Calculated properties

HSE06+D3(BJ) run on Ga8Te2Se5S (#1), chlorine on the tellurium site (ClTe) (site 2 of 2), site fraction 1/4 finished: calculated E_LUMO − E_HOMO = 0.000 eV
HSE run on Ga2PAs (#146), mercury on the gallium site (HgGa) (site 3 of 4), x_Hg = 12.5% finished: calculated E_LUMO − E_HOMO = 0.000 eV
GGA-PBEsol run on kesterite Cu2ZnSnSe4 (I-4), Pd substituting for Sn, 1 in 4 finished: calculated E_LUMO − E_HOMO = 0.000 eV
WC run on Ga6InAsSb6 (#8) finished: calculated E_LUMO − E_HOMO = 0.000 eV
HSE run on Sn3Pb3S4Se2 (#2), gold on the tin site (AuSn) (next to 3 S and 3 Se), site fraction 1/9 finished: calculated E_LUMO − E_HOMO = 0.000 eV
HSE run on wurtzite-stannite Cu2MgSiSe4, tin on the selenium site (SnSe) (site 1 of 3), x_Sn = 12.5% finished: calculated E_LUMO − E_HOMO = 0.146 eV
DSH run on TiGa2F8 (C2/m), Ge substituting for Ga, 1 in 6 finished: calculated E_LUMO − E_HOMO = 3.707 eV, net magnetic moment of the simulation cell (spin only) = 1 Bohr magnetons, maximum local spin moment = 0.778 Bohr magnetons
HSE run on PdTl2ClBr3 (#38) finished: calculated E_LUMO − E_HOMO = 1.760 eV
optB88-vdW run on intermetallic BaZnPb (#194), copper on the zinc site (CuZn), site fraction 1/8 finished: calculated E_LUMO − E_HOMO = 0.000 eV
HISS run on strontium bismuth selenide (Sr3Bi2Se6) (#166), germanium on the bismuth site (GeBi), site fraction 1/6 finished: calculated E_LUMO − E_HOMO = 0.909 eV, net magnetic moment of the simulation cell (spin only) = 1 Bohr magnetons, maximum local spin moment = 0.222 Bohr magnetons
r2SCAN+rVV10 run on strontium calcium gold nitride (SrCaAuN) (#11), lead on the calcium site (PbCa), site fraction 1/8 (remark: doubtful: the moment doesn't fit the electron count, so bands are partly filled on this k-mesh) finished: calculated E_LUMO − E_HOMO = 0.000 eV
rev-vdW-DF2 run on As5P (Aem2) finished: calculated E_LUMO − E_HOMO = 0.000 eV
DD-r2SCANH run on InNaSeTe (#9), antimony on the tellurium site (SbTe), site fraction 1/8 finished: calculated E_LUMO − E_HOMO = 1.801 eV, net magnetic moment of the simulation cell (spin only) = 1 Bohr magnetons, maximum local spin moment = 0.485 Bohr magnetons
HSE run on Hg3CdSe3Te (#160), arsenic on the tellurium site (AsTe), site fraction 1/4 finished: calculated E_LUMO − E_HOMO = 0.000 eV
HSE run on Ga7P3Sb4 (#8), neutral phosphorus-on-gallium antisite (PGa) (site 4 of 7), simulation box of 42 atoms finished: calculated E_LUMO − E_HOMO = 0.000 eV
HSE run on GaInBAs3 (#1), iron on the gallium site (FeGa) (site 2 of 2), site fraction 1/4 (remark: doubtful: the cell isn't fully relaxed) finished: calculated E_LUMO − E_HOMO = 0.000 eV, net magnetic moment of the simulation cell (spin only) = 3.75 Bohr magnetons, maximum local spin moment = 3.338 Bohr magnetons
GGA-PBEsol run on zirconium niobium selenide (ZrNbSe4), 2D form finished: calculated E_LUMO − E_HOMO = 0.000 eV
DFT-LDA run on Sr3GeSe4 (#31), neutral strontium vacancy (VSr) (site 2 of 2), simulation box of 32 atoms finished: calculated E_LUMO − E_HOMO = 0.700 eV
DFT-LDA run on cubic mercuric telluride (#216), phosphorus on the tellurium site (PTe), site fraction 1/16 finished: calculated E_LUMO − E_HOMO = 0.000 eV
HSE run on lithium barium arsenide (Li2BaAs2) (#139), magnesium on the lithium site (MgLi), site fraction 1/18 finished: calculated E_LUMO − E_HOMO = 0.000 eV, maximum local spin moment = 0.027 Bohr magnetons
HSE run on In4NP3 (#38) finished: calculated E_LUMO − E_HOMO = 0.053 eV
GGA-PBEsol run on InCuSTe (#9), phosphorus on the tellurium site (PTe), site fraction 1/8 finished: calculated E_LUMO − E_HOMO = 0.000 eV
GGA-PBEsol run on potassium cadmium zinc arsenide (KCd2Zn2As3) (#166), selenium on the arsenic site (SeAs) (4-fold site), site fraction 1/12 finished: calculated E_LUMO − E_HOMO = 0.000 eV
HSE run on Mg2CdHgTe4 (P3m1), Ga substituting for Hg, 1 in 4 finished: calculated E_LUMO − E_HOMO = 0.000 eV